Computed values

compound & theory & remark & vacancy formation energy of Ta [eV] & SIA formation energy of Ta [eV] \\
\hline
Ta self-diffusion along the Σ9 (114)[1-10] symmetric tilt grain boundary in bcc Ta & RPBE & the same calculation in r2SCAN missed its lab check; may depend on the cell's width & 1.36 & 0.96 \\